First-principles data

At the DFT (r2SCAN) level, ScBi3O7 in C2221, no. 20 shows an interband ε_2 at 3 eV of 1.7 and an interband ε_2 at 5 eV of 4.9.
According to DFT (r2SCAN), AuSc4SeS2 in P2/m has a mean atoms-in-molecules (AIM) charge on Au of -1.82 e, a mean atoms-in-molecules (AIM) charge on Sc of 1.63 e, a mean atoms-in-molecules (AIM) charge on Se of -1.48 e and a mean atoms-in-molecules (AIM) charge on S of -1.61 e.
According to DFT (r2SCAN), AuPd5Fe4 in P4/mmm, no. 123 has an unscreened Drude plasma energy of 6.34 eV, a minimum unscreened plasma energy over polarizations of 5.68 eV, a −ε_1/ε_2 at 633 nm of 0.40, an α_s (opaque sample) of 34 %, a visible light transmission (VLT) through a 10 nm film of 23 % and a width of the hyperbolic frequency range of 0.00 eV.
At the DFT (r2SCAN) level, Ni6NbZr in P-6m2, no. 187 shows a ρλ along the worst axis of 28.6 ×10⁻¹⁶ Ω m².